Calculations on K2TiF6 in #225 with r2SCAN meta-GGA yield an average K Bader charge of 0.92 e, an average Ti Bader charge of 2.51 e and an average F Bader charge of -0.72 e. With r²SCAN shifted to the HSE06 gap, we obtain for Li2O2 in #12 a long-wavelength refractive index of 1.60, a high-frequency dielectric constant of 2.57, an optical constant n at 589 nm of 1.62, an optical anisotropy Δn in the long-wavelength limit of 0.321, a Δn at 589 nm of 0.338 and a V-number of 47.